Calculated properties

We ran r2SCAN on monoclinic Ti7Mg17O32 in C2, no. 5 and found that its volume is 11 Å3/atom.

When tetragonal MgRb2SiTe2Se2 in P-42_1m, no. 113 is calculated with r²SCAN+rVV10, the magnetization M is 0.0 μB per atom.